Re (space group P63/mmc), C_i at the I2 fault lying in the (0001) plane by r2SCAN (remark: not checked against measurements) → E_seg at the most favorable fault site, negative for attraction to the fault 0.034 eV
Cu (space group Fm-3m), rhenium on the copper sublattice at the γus configuration for (110) slip by 1/2[1-10] by PBEsol on r²SCAN geometries (remark: not checked against measurements) → segregation energy at the site closest to the fault plane (negative = bound) 0.259 eV, segregation energy at the lowest-energy site near the fault (negative = bound) -0.018 eV
GaSb (space group F-43m), Bi on Sb's site at the antiphase boundary on (110), charge 0 by r²SCAN (VASP) (remark: not checked against measurements) → segregation energy at the site closest to the fault plane (negative = bound) -0.070 eV
Ge (space group Fd-3m), selenium replacing germanium at the intrinsic stacking fault on the (111) plane, charge state 0 by PBEsol on rescaled r²SCAN geometries (VASP) (remark: not checked against measurements; the reference site may not be converged) → segregation energy at the site closest to the fault plane (negative = bound) -0.275 eV
GaN (space group P63mc), B_Ga at the (11-20) prismatic stacking fault, fault vector 1/2[1-101], defect charge q = 0 by r2SCAN (remark: not checked against measurements) → segregation energy at the site closest to the fault plane (negative = bound) -0.059 eV, segregation energy at the lowest-energy site near the fault (negative = bound) -0.280 eV
Rh (space group Fm-3m), Bi on Rh's site at the coherent twin boundary on (111) by PBEsol on r²SCAN geometries (remark: not checked against measurements) → segregation energy at the site closest to the fault plane (negative = bound) -0.037 eV, segregation energy at the lowest-energy site near the fault (negative = bound) -0.042 eV
GaP (space group F-43m), Tl on Ga's site at the coherent twin boundary on (111), a rotation twin, charge 0 by r²SCAN (VASP) (remark: not checked against measurements) → segregation energy at the site closest to the fault plane (negative = bound) -0.037 eV
oxygen incorporated at one Si lattice site 1.5 Å beneath the CoSi2(111) surface (Si-terminated) by rev-vdW-DF2 (remark: this method missed its lab check on pure metals; the thin clean slab is slightly more stable with its upper planes slid; metastable, as the impurity lies over 1 eV lower away from the site; reference state: in this small cell a structure with slid planes lies lower) → impurity segregation energy, E(this site) − E(same site type 6.1 Å deep) 0.80 eV
AlN (space group P63mc), Cd_Al at the (11-20) prismatic stacking fault, fault vector 1/2[1-101], defect charge q = -1 by PBEsol on r²SCAN geometries (remark: not checked against measurements) → segregation energy at the site closest to the fault plane (negative = bound) -0.445 eV
Pt (space group Fm-3m), Re on Pt's site at the intrinsic stacking fault on (111) by r2SCAN (remark: not checked against measurements) → segregation energy at the site closest to the fault plane (negative = bound) -0.039 eV
Ru (space group P63/mmc), interstitial N at the I2 stacking fault on (0001) by r2SCAN (remark: not checked against measurements) → E_seg at the most favorable fault site, negative for attraction to the fault -1.793 eV
SiC (space group F-43m), Al_C at the ESF on the (111) plane, charge state -1 by HSE06 on r²SCAN geometries (remark: not checked against measurements) → dopant segregation energy at the site closest to the fault plane, taken from the side of the polar fault with the lower dopant energy, negative values meaning segregation is favored 0.175 eV, dopant segregation energy at the most favorable site near the fault, taken from the side of the polar fault with the lower dopant energy, negative values meaning segregation is favored -0.002 eV